{"formula": "RuIrO3", "sg": "Pm-3m", "xc": "rev-vdW-DF2", "remark": "doubtful", "DOS near E_F (about ±0.2 eV) [states/eV per atom]": 1.197, "max. atomic spin moment m_s [Bohr magnetons]": 0.000}
{"formula": "TaHf2Se6", "sg": "R-3", "case": "-0.8% biaxial strain in the (0001) plane", "xc": "HSE06+D3(BJ)", "DOS near E_F (about ±0.2 eV) [states/eV per atom]": 0.306}
{"formula": "La4PtSe3", "sg": "Cmmm", "xc": "r2SCAN meta-GGA", "DOS near E_F (about ±0.2 eV) [states/eV per atom]": 0.676}
{"formula": "PtIrBa2Se6", "sg": "Fm-3m", "xc": "HSEsol", "remark": "doubtful", "DOS near E_F (about ±0.2 eV) [states/eV per atom]": 0.759}
{"formula": "Pd5Ag", "sg": "C2/m", "case": "+2% biaxial strain in the (001) plane", "xc": "HISS", "DOS near E_F (about ±0.2 eV) [states/eV per atom]": 0.892}
{"formula": "Hf5Os4Co", "sg": "P4/mmm", "case": "-1.5% biaxial strain in the (001) plane", "xc": "HSEsol", "remark": "doubtful", "DOS near E_F (about ±0.2 eV) [states/eV per atom]": 0.222}
{"formula": "Ga3Al2N4P", "sg": "R3m", "xc": "LAK", "DOS near E_F (about ±0.2 eV) [states/eV per atom]": 0.042}
{"formula": "SnGaNi2Fe4", "sg": "P-4m2", "xc": "r2SCAN meta-GGA", "DOS near E_F (about ±0.2 eV) [states/eV per atom]": 0.413, "electron spin polarization in an energy window around E_F [%]": -17.53, "max. atomic spin moment m_s [Bohr magnetons]": 2.890}